r²SCAN+rVV10 gives a bilayer of GaSe-type In2SeTe (Se-In-In-Te from the bottom) on GaSe-type In2SeTe (Te-In-In-Se from the bottom) in AbbA AccA stacking (stacking order: bottom → top, anions: uppercase) (remark: not checked against measurements) an energy relative to AbbA BaaB stacking of 102.03 meV per unit cell and an interlayer spacing between the facing atomic planes of 3.919 Å.